DFT results

We ran PBEsol on NiCu₃Ag₂ (space group P3̄m1) (uniaxial strain ε = +1% along [0001]) (remark: without LO-TO splitting) and found that its highest phonon wavenumber at q = 0 (without LO–TO splitting) is 268 1/cm. We ran mTASK on NaCd₂AlSe₃S (space group Cm) (remark: doubtful) and found that its m_h* (harmonic average over directions) is 0.814 m0. When Y₄Ga₃Si (space group Cm) is calculated with PBEsol (remark: doubtful: it relaxed to a cell whose proportions differ from the given one's by over 8%), the electronic DOS in a window of about ±0.4 eV centered on the Fermi energy is 0.730 states/eV per atom, the Hill-averaged shear modulus G_H is 53.53 GPa, the modulus of elasticity (Hill average) is 130.9 GPa, the maximum zone-centre phonon frequency ω_max of the modelled cell is 292.6 1/cm, the mixing energy relative to YGa and YSi in the Cmcm structure is -10.96 meV/atom and the Poisson's ratio (Hill) is 0.223. When Rb₂CaCl₂I₂ (space group I4/mmm) is calculated with PBEsol (remark: without LO-TO splitting), the highest phonon wavenumber at q = 0 (without LO–TO splitting) is 278 1/cm. When Cd4HgSe5 (space group R3m) is calculated with Stillinger-Weber (force field) (remark: without LO-TO splitting), the highest phonon wavenumber at q = 0 (without LO–TO splitting) is 258 1/cm. When WS₃ (space group Imma) is calculated with PET-MAD-S 1.6 (machine-learned potential), the E_form is -0.36 eV/atom. We ran HSE06 on Zr4CN (space group Cmmm) (-1% biaxial strain in the (010) plane) and found that its volume is 16.2 Å³/atom. When rock-salt HgO (space group Fm3̄m) is calculated with PET-OMAD-S (machine-learned potential), the maximum zone-centre phonon frequency ω_max of the modelled cell is 319.9 1/cm.